Simulation summary

Q: What does GW (G0W0@LDA) give for tin dioxide (No. 137)?
A: The calculated lowest direct band-gap energy E$_{dir}$ is 2.622 eV.
In experiments on SnO2 (P42/mnm), the band gap is 3.7 eV (n-type).

Task: estimate the DFT-PBE result for K6Si2O7 (P21/c) (at 8 GPa).
Answer: calculated lowest direct band-gap energy E$_{dir}$ 4.262 eV

Q: What does PBE0@PBE give for a 2D form of Mo$_{3}$S$_{4}$Te$_{2}$ (uniaxial strain ε$_{xx}$ = +1.6%, x ∥ shortest lattice vector)?
A: The calculated lowest direct band-gap energy E$_{dir}$ is 2.732 eV.

Q: What does GW (G0W0@PBE) give for Ba2SrSO6 (Fm-3m)?
A: The calculated lowest direct band-gap energy E$_{dir}$ is 5.712 eV.

Task: estimate the HSEsol result for BiAu$_{2}$SbS$_{4}$ (No. 9).
Answer: calculated lowest direct band-gap energy E$_{dir}$ 2.299 eV

Q: What does DFT-PBE give for CuAu-ordered Ga$_{0.5}$Al$_{0.5}$N (No. 115) (+1.5% axial strain in the [001] direction)?
A: The calculated lowest direct band-gap energy E$_{dir}$ is 2.591 eV.

Q: What does hybrid DFT (HSE06) give for BiScO3 (Pm-3m)?
A: The calculated lowest direct band-gap energy E$_{dir}$ is 2.052 eV.

Task: estimate the HSE06@PBE result for HfZrPb$_{2}$O$_{6}$ (No. 25) (under biaxial strain of +2% in the (001) plane, other dimensions fixed).
Answer: calculated lowest direct band-gap energy E$_{dir}$ 3.615 eV

Q: What does HSE06@PBE give for 3C-silicon carbide (No. 216) (+4.5% [001]/[110] shear strain)?
A: The calculated lowest direct band-gap energy E$_{dir}$ is 5.400 eV.
When unstrained SiC (3C, F-43m) is measured, the smallest direct gap is 6.0 eV (298 K).

Q: What does hybrid DFT (HSE06) give for a 2D form of Sn$_{2}$TiS$_{3}$Se$_{3}$ (+1% uniaxial strain along the shortest lattice vector, other dimensions fixed)?
A: The calculated lowest direct band-gap energy E$_{dir}$ is 1.346 eV.

Q: What does DFT-PBEsol give for InRbS$_{2}$ (No. 122)?
A: The calculated lowest direct band-gap energy E$_{dir}$ is 1.865 eV.

Q: What does DFT (LDA) give for PbTiO3 (R3m)?
A: The calculated lowest direct band-gap energy E$_{dir}$ is 2.022 eV.